Simulation summary

With SevenNet-0 (machine-learned potential), we obtain for rhombohedral GeHfO3 (No. 160) a lowest optical phonon frequency at Γ (imaginary shown as negative) of 136.7 cm^-1.

With EAM (force field), we obtain for tetragonal TiAgCuAl (No. 99) a lowest optical phonon frequency at Γ (imaginary shown as negative) of 106.5 cm^-1.

Calculations on Zr2Co2Sn (Cmmm) with GGA-PBEsol yield a lowest optical phonon frequency at Γ (imaginary shown as negative) of 93.31 cm^-1.

With MACE-MPA-0 (machine-learned potential), we obtain for orthorhombic ZrInSn (No. 63) a lowest optical phonon frequency at Γ (imaginary shown as negative) of 60.03 cm^-1.

Calculations on cubic ZrAgZn2 (No. 225) with GGA-PBEsol yield a lowest optical phonon frequency at Γ (imaginary shown as negative) of 128.1 cm^-1.

With MACE-MPA-0 (machine-learned potential), we obtain for trigonal ScRu3Sn2 (No. 164) a lowest optical phonon frequency at Γ (imaginary shown as negative) of 82.04 cm^-1.

With GGA-PBEsol, we obtain for orthorhombic WPt5 (No. 65) a lowest optical phonon frequency at Γ (imaginary shown as negative) of 93.72 cm^-1.

Calculations on orthorhombic Ba3Sr2Ca (No. 65) with GGA-PBEsol yield a lowest optical phonon frequency at Γ (imaginary shown as negative) of 25.81 cm^-1.

Calculations on tetragonal FeCo5Zn2 (No. 139) with GGA-PBEsol yield a lowest optical phonon frequency at Γ (imaginary shown as negative) of 155.3 cm^-1.

With GGA-PBEsol, we obtain for CaNbB4 (P6/mmm) a lowest optical phonon frequency at Γ (imaginary shown as negative) of 209.9 cm^-1.

With GGA-PBEsol, we obtain for tetragonal La5Ag4Cu (No. 123) a lowest optical phonon frequency at Γ (imaginary shown as negative) of 28.91 cm^-1.

With SevenNet-l3i5+D3(BJ) (machine-learned potential), we obtain for Rb2ReI6 (Fm-3m) (remark: not the ground state) a lowest optical phonon frequency at Γ (imaginary shown as negative) of 13.32 cm^-1.

Calculations on monoclinic Ba5Mg (No. 12) with MACE-MPA-0 (machine-learned potential) yield a lowest optical phonon frequency at Γ (imaginary shown as negative) of 26.39 cm^-1.

Calculations on hexagonal Sc3CoGa3Sn2 (No. 189) with GGA-PBEsol yield a lowest optical phonon frequency at Γ (imaginary shown as negative) of 105.0 cm^-1.

With rev-vdW-DF2, we obtain for trigonal Sc2Se3 (No. 164) a lowest optical phonon frequency at Γ (imaginary shown as negative) of 62.38 cm^-1.

With PET-OMat-S (machine-learned potential), we obtain for tetragonal Y8InSe4 (No. 87) a lowest optical phonon frequency at Γ (imaginary shown as negative) of 35.84 cm^-1.

With MACE-MPA-0 (machine-learned potential), we obtain for CaZn2GaAl (Imm2) a lowest optical phonon frequency at Γ (imaginary shown as negative) of 84.67 cm^-1.

With GGA-PBEsol, we obtain for orthorhombic MnPt5 (No. 65) a lowest optical phonon frequency at Γ (imaginary shown as negative) of 98.58 cm^-1.

Calculations on CaRh2GaGe (P4/nmm) with GGA-PBEsol yield a lowest optical phonon frequency at Γ (imaginary shown as negative) of 58.04 cm^-1.

With GGA-PBEsol, we obtain for monoclinic Tl2ZrSe3 (No. 11) a lowest optical phonon frequency at Γ (imaginary shown as negative) of 28.99 cm^-1.

With EAM (force field), we obtain for tetragonal TaPt4 (No. 87) a lowest optical phonon frequency at Γ (imaginary shown as negative) of 80.11 cm^-1.

With MACE-MPA-0 (machine-learned potential), we obtain for KPtO6I (P312) a lowest optical phonon frequency at Γ (imaginary shown as negative) of 93.26 cm^-1.

Calculations on monoclinic Hf2TiCrC4 (No. 12) with GGA-PBEsol yield a lowest optical phonon frequency at Γ (imaginary shown as negative) of 152.4 cm^-1.

With SevenNet-l3i5 (machine-learned potential), we obtain for orthorhombic Ti3GeC (No. 63) a lowest optical phonon frequency at Γ (imaginary shown as negative) of 126.0 cm^-1.